crystal & symmetry & case & theory & remark & result \\
\hline
C$_6$H$_4$BCl$_3$N$_2$S & C2/m, No. 12 & - & r2SCAN+D3(BJ)+SOC & doubtful & m$_h$* (harmonic average over directions) 2.478 m_e \\
Ca$_2$Cu$_2$Cr$_2$TeS$_5$ & Pm, No. 6 & - & DFT (r2SCAN) & doubtful & m$_h$* (harmonic average over directions) 1.038 m_e \\
KLaS$_2$ & R$\bar{3}$m, No. 166 & - & TASK & - & m$_h$* (harmonic average over directions) 0.949 m_e \\
Au$_2$InAsSe$_4$ & I$\bar{4}$, No. 82 & in the Au$_2$GaAsSe$_4$ lattice & DFT (r2SCAN) & doubtful & m$_h$* (harmonic average over directions) 1.480 m_e \\
MgCu$_2$SiSSe$_3$ & Cm, No. 8 & -1.6% (001) biaxial strain & SCAN+rVV10 & - & m$_h$* (harmonic average over directions) 0.518 m_e \\
Sr2Ca2AsBiO & I4mm & +3% biaxial strain in the (110) plane, other dimensions held & DFT (r2SCAN) & doubtful & m$_h$* (harmonic average over directions) 0.315 m_e \\
CaSiCl$_6$ & Fm$\bar{3}$m, No. 225 & - & DFT-PBEsol & doubtful & m$_h$* (harmonic average over directions) 1.655 m_e \\
Mg$_8$TiSi$_3$O$_{16}$ & Pm, No. 6 & - & mTASK & - & m$_h$* (harmonic average over directions) 2.248 m_e \\
Hf$_2$SnSSe$_5$ & P3m1, No. 156 & -1% (0001) biaxial strain & DFT (LDA) & doubtful: the gap is so narrow that the bands may be inverted & m$_h$* (harmonic average over directions) 0.246 m_e \\
ScAg$_2$GaS$_4$ & P1, No. 1 & - & DFT (r2SCAN) & - & m$_h$* (harmonic average over directions) 2.613 m_e; energy relative to the I$\bar{4}$ ordering -0.293 meV per atom \\
Pb$_5$HgS$_6$ & C2/m, No. 12 & +1.6% (001) biaxial strain & DFT (r2SCAN) & doubtful & m$_h$* (harmonic average over directions) 0.422 m_e \\
higher manganese silicide Mn$_4$Si$_7$ & - & [001] axis strained by +1.6%, remaining dimensions unchanged & HISS & doubtful & m$_h$* (harmonic average over directions) 1.452 m_e \\
Ba2GaNbO6 & P4/mmm & -0.8% uniaxial strain along [100] & r2SCAN+D3(BJ)-ATM & doubtful & m$_h$* (harmonic average over directions) 1.452 m_e \\
PbTi$_2$SiO$_6$ & Fm$\bar{3}$m, No. 225 & at 8 GPa & DFT-PBEsol & - & m$_h$* (harmonic average over directions) 0.364 m_e \\
KBi$_2$NbSe$_6$ & C2/m, No. 12 & - & DFT (r2SCAN) & - & m$_h$* (harmonic average over directions) 0.625 m_e \\
CsPO2 & P3121 & - & DFT (r2SCAN) & - & m$_h$* (harmonic average over directions) 1.364 m_e; G$_{VRH}$ 9.08 GPa; E$_{VRH}$ 22.73 GPa; C$_{11}$ 28.32 GPa; C$_{12}$ 9.42 GPa \\
monoclinic Ag$_2$CO$_3$ & - & +1% [001] uniaxial strain & DFT (LDA) & doubtful & m$_h$* (harmonic average over directions) 1.280 m_e \\
RbKLiP & P6$_3$mc, No. 186 & - & DFT-PBEsol & doubtful: the gap is so narrow that the bands may be inverted & m$_h$* (harmonic average over directions) 1.002 m_e \\
Mg$_2$Pb$_2$SSe$_3$ & P3m1, No. 156 & - & GLLB-SC & - & m$_h$* (harmonic average over directions) 1.161 m_e \\
PbCdTe$_2$ & P$\bar{4}$m2, No. 115 & - & DFT-PBEsol & - & m$_h$* (harmonic average over directions) 0.573 m_e \\
KNiO$_6$I & P312, No. 149 & - & DFT (r2SCAN) & doubtful & m$_h$* (harmonic average over directions) 4.308 m_e \\
CsK$_2$AsO$_4$ & I$\bar{4}$2m, No. 121 & [110] axis strained by +1%, remaining dimensions unchanged & DFT (r2SCAN) & doubtful & m$_h$* (harmonic average over directions) 3.743 m_e \\
AlN & - & - & DFT-PBEsol & - & m$_h$* (harmonic average over directions) 0.680 m_e \\
weberite Na$_2$NiCrF$_7$ & - & -1% (001) biaxial strain & DFT (r2SCAN) & doubtful & m$_h$* (harmonic average over directions) 6.899 m_e \\
C$_{32}$H$_{22}$CuN$_8$O$_4$S$_4$ & P1, No. 1 & at 2 GPa & rVV10+SOC & doubtful: the gap is so narrow that the bands may be inverted & m$_h$* (harmonic average over directions) 2.091 m_e \\
Zn$_2$Al$_2$S$_2$Se$_3$ & P$\bar{3}$m1, No. 164 & - & rev-vdW-DF2 & - & m$_h$* (harmonic average over directions) 0.456 m_e \\
ZnPb$_3$Se$_2$Te$_2$ & R3m, No. 160 & - & DFT (r2SCAN) & - & m$_h$* (harmonic average over directions) 0.713 m_e \\
ZrTi$_2$GeO$_8$ & Cm, No. 8 & at 5 GPa & DFT-PBEsol & doubtful & m$_h$* (harmonic average over directions) 4.932 m_e \\
SrPbHf$_2$O$_6$ & Pmma, No. 51 & Pmma ordered phase, 67% dissimilar pairs & TPSS & - & m$_h$* (harmonic average over directions) 0.722 m_e \\
MgVPO$_6$ & Cm, No. 8 & - & MVS & doubtful & m$_h$* (harmonic average over directions) 5.655 m_e \\
Cu$_2$HgSiSTe$_3$ & Cm, No. 8 & - & DFT (r2SCAN) & doubtful: the gap is so narrow that the bands may be inverted & m$_h$* (harmonic average over directions) 0.205 m_e \\
Tl4MnHfF12 & R-3m & at 6 GPa & vdW-DF-cx & - & m$_h$* (harmonic average over directions) 1.691 m_e; largest single-site spin moment (m$_{max}$) 2.601 μ_B \\